crystal  symmetry  system  functional  remark  result
θ-Al2O3  -  V(Al)-H(i), charge +1, spin 3/2, on the Al site with 4 O at a mean 1.77 Å, about Cs symmetry, nucleus: O with 3 Al at 1.80 to 1.94 Å, 3.0 Å from the atom with the most spin, mean of 2 alike  HSE06  -  isotropic hyperfine parameter a for ¹⁷O -14.0 MHz; ¹⁷O anisotropic HFCC A_aniso (A∥ = A_iso + 2A_aniso) -26.4 MHz; ¹⁷O CQ -6.67 MHz; η_EFG 0.42; atomic spin population (Voronoi partitioning) 0.481 electrons; site-projected net spin of s character (PAW sphere) 0.009 electrons
monoclinic ZrO2  -  Ge(Zr)-Nb(Zr), charge -2, spin 1/2, about C1 symmetry, nucleus: O with 3 Zr at 2.12 to 2.31 Å, 1 Nb at 2.18 Å and 1 O at 2.42 Å, 2.18 Å from the atom with the most spin  HSE06  -  isotropic hyperfine parameter a for ¹⁷O 0.28 MHz; ¹⁷O anisotropic HFCC A_aniso (A∥ = A_iso + 2A_aniso) -3.67 MHz; ¹⁷O CQ -1.29 MHz; η_EFG 0.78; atomic spin population (Voronoi partitioning) 0.032 electrons; p contribution to the site's PAW-sphere spin magnetisation 0.007 electrons
monoclinic HfO2  P21/c  Sn(Hf)-Ti(Hf), charge -1, spin 1/2, about C1 symmetry, nucleus: O with 1 Ti at 2.02 Å and 2 Hf at 2.03 to 2.09 Å, 2.02 Å from the atom with the most spin  r²SCAN on HSE06 geometries  in a test radical the isotropic part was over 25% off the all-electron value  isotropic hyperfine parameter a for ¹⁷O 2.99 MHz; ¹⁷O anisotropic HFCC A_aniso (A∥ = A_iso + 2A_aniso) -1.88 MHz